| Formula | Space group | Case | Functional | Nearest-neighbour distance of Ag in the bulk, charge state -1 [Å] | Löwdin charge of Ag in the bulk, charge state -1 [e] |
|---|---|---|---|---|---|
| Ge | Fd-3m | Ag on Ge's site at the 90° Shockley partial, Burgers vector 1/6⟨112⟩, line along ⟨110⟩, glide plane (111), core structure: glide set, with the single-period reconstruction, one defect per 16.1 Å of line | DFT (r2SCAN) | 2.46 | 0.73 |